Computed values

Compound, Space group, System, Theory, Result
orthorhombic Na₃Ag₂F₅, Immm, under uniaxial strain of -1% in the [001] direction, DFT-PBE, lattice constant a 3.394 Å; lattice constant b 4.868 Å; lattice constant c 17.28 Å; density 4.417 g/cm³; mean distance to the nearest neighbour 2.373 Å; shortest distance from Na to its first shell of neighbours 2.305 Å
monoclinic NbCr₂RuCN, Pm, biaxially strained by +2% in the (001) plane, DFT-PBE, lattice constant a 6.239 Å; lattice constant b 3.144 Å; lattice constant c 7.010 Å; density 7.825 g/cm³; mean distance to the nearest neighbour 1.953 Å; shortest distance from Cr to its first shell of neighbours 1.812 Å